Computed values

B_Si at the (113) twin boundary in C54 TiSi2, Si site, 1.1 Å from GB plane, Γ = 1/(0.72 nm²), axes a < b < c by r²SCAN (remark: not checked against measurements; the solute relaxes over 1 Å off that site) -> segregation energy relative to a substitutional site in bulk TiSi2 (negative = favorable segregation) -1.74 eV
bulk solid CoCl2 (R-3m), etch reaction CoCl2(s) + Hacac(g) → CoCl(acac)(g) + HCl(g) by HSE06-D3(BJ)//r2SCAN+rVV10 (remark: only r2SCAN+rVV10 has a lab check's verdict) -> overall reaction energy per removed atom 2.04 eV
gaseous In(CH2SiMe3)Cl2, name: dichloro(trimethylsilylmethyl)indium by ωB97M-V without VV10//ωB97X-D3(BJ) -> dipole moment 4.34 D
pair of Pt(111) electrodes separated by amorphous HfO2, Hf atom (bonded to 5 O at 2.02 to 2.19 Å and 2 Pt at 2.63 to 3.39 Å; 2.3 Å into the amorphous HfO2 from the electrode's outer plane) in a stack by LAK ΔSCF on r2SCAN geometries (remark: atoms' shifts narrowly missed their lab check; one small model of the interface; the stack has a lower, rebuilt form; the oxide's binding energies are probably too high) -> ΔBE (Hf 4f, Fermi-referenced solid minus vacuum-referenced HfF4 gas) -9.70 eV
gaseous Et2S2, name: diethyl disulfide by ωB97X-D3(BJ) -> zero-point energy 3.703 eV
MoSi2 (I4/mmm), C11b structure, in compression along [001], other stresses relaxed by r²SCAN (remark: past the first instability in r2SCAN) -> relative volume change at 18% compressive strain -8.0 %, relative volume change at 20% compressive strain -8.6 %, relative volume change at 22% compressive strain -9.5 %, relative volume change at 24% compressive strain -10.5 %, relative volume change at 26% compressive strain -11.6 %, relative volume change at 28% compressive strain -12.5 %
amorphous-phase In2O3, O atom (bonded to 3 In; 3.94 Å from the defect) at interstitial H (charge -1; as H on metal; nearest metals In at 1.9 Å, In at 2.0 Å, In at 2.9 Å, In at 3.1 Å and In at 3.1 Å) by r²SCAN (remark: such values missed their lab check; a learned potential made the glass; usually not the lowest form at this charge) -> ¹⁷O quadrupolar coupling constant C_Q 5.24 MHz, EFG asymmetry parameter η 0.69
conversion of Br2 and InCl2(PH2)(H2O) to PH2Br and InBrCl2(H2O) in an aqueous medium, purely implicit solvation in pure water, undissociated molecules at 1 M by ωB97M-V/C-PCM//B3LYP-D4 (remark: checked against only a few measurements) -> free energy of reaction ΔG_r (T = 25 °C) -174.6 kJ/mol
bare amorphous InGaZnO4, C atom (bonded to H and 2 O) of intact adsorbed HCOOH, coverage 0.86 per nm² by PBEsol ΔSCF on r2SCAN+rVV10 geometries (remark: not checked against measurements; one small patch, and a learned potential made the glass; at best metastable, as a reacted form is lower; less sure, as electrons probably drifted into a level that the hole pulls down) -> C 1s XPS peak shift on the binding-energy scale (zero at C bonded to H and 2 O in gas-phase HCOOH) -0.75 eV
parallel bilayer of H-MoTe2 midway between AbA BcB and AbA CaC stacking, biaxial strain ε = +2%, site order: bottom to top, uppercase = anion by rev-vdW-DF2 (remark: not checked against measurements; sensitive to the choice of valence shells) -> total energy referenced to the AbA BcB-stacked structure 25.09 meV per unit cell, van der Waals gap (distance between facing atomic planes) 3.544 Å
a shorted capacitor of polar (Pca21) ZrO2 (001) between LaO-ended LaNiO3(001) electrodes, 8 cation planes thick, cubic perovskite LaNiO3 strained to fit the film, abrupt single-domain model, polarization counted from cubic fluorite by LDA on r2SCAN+rVV10 geometries (remark: the same calculation in r2SCAN+rVV10 missed its lab check; the electrode is strained by up to 5.7%; an electrode reconstructed; includes any change in the interface's bonding) -> switching-induced shift of the electron injection barrier (P away from minus toward the electrode) 0.30 eV
amorphous Si3N4 with areal densities of 4.3 × 10¹⁴ NH2/cm² and 4.3 × 10¹⁴ NH/cm², C atom (bonded to 3 H and In; one of 3 alike) of intact adsorbed InMe3, surface coverage 0.86 nm⁻² by PBEsol ΔSCF on r2SCAN+rVV10 geometries (remark: its lab check passed, but had no case like this; one small patch, and a learned potential made the glass; the surface is metastable, as it has a lower form; at best metastable, as a reacted form is lower) -> binding energy E_b of the carbon 1s level with respect to the vacuum level of the surface without adsorbates (calibrated to one measured line) 287.42 eV